silicon–silicon bond cleavage of SiH$_3$–SiH$_3$ by F⁻ in water, modelling silicon, associative pathway, 4 additional explicit waters, etchant concentration 1 mol/L | LC-ωPBE-D3(BJ)/SMD//B3LYP-D4 (remark: this method missed its lab check; the change with temperature is unreliable; rough, as its top isn't a saddle) | log10 of the Eyring rate constant per bond (s⁻¹) at 80 °C and 1 M etchant: -3.8
monoclinic gallia, $\mathrm{Rh_{Ga}}$, 6-coordinate Ga site, mean Ga–O bond length 2.00 Å, spin-only moments 1 μB (charge +1) and 0 μB (charge 0) | HISS + one-dimensional multiphonon theory with HSE06 coupling (remark: the host also self-traps holes; such values missed their lab check badly, and real capture can be far faster) | σ$_p$(T = 300 K) for direct multiphonon capture of a hole at a defect of charge 0: 2.2e-18 cm²
amorphous In-Zn oxide (In:Zn = 2:1), O atom (bonded to 3 In; 2.66 Å from the defect) at an O vacancy (charge +2; the missing O was bonded to 4 In and 1 Zn; nearest metals Zn at 2.3 Å, In at 2.4 Å, In at 2.4 Å, In at 2.5 Å and In at 2.8 Å) | HSE06 on r2SCAN geometries (remark: such values missed their lab check; a learned potential made the glass; includes a lasting rearrangement of the glass) | electric quadrupole coupling constant C_Q of the O-17 nucleus: 6.30 MHz
Al(CH$_3$)$_3$* ⟶ Al(CH$_3$)$_2$* + CH$_3$* on Al/Sc-terminated Al$_3$Sc(111) with an I areal density of 5.2 atoms per nm², slab cell with a surface area of 1.16 nm² | rev-vdW-DF2 (remark: the layer rearranges into a higher form than its reference, and a lower one may exist) | length of the breaking Al-C bond in the transition state: 2.86 Å | ν‡ (magnitude of the imaginary frequency, fixed slab): 75 1/cm | net adsorbate charge at the transition state from Bader analysis: -0.69 e | E$_{ZPE}$(TS) − E$_{ZPE}$(IS): 0.02 eV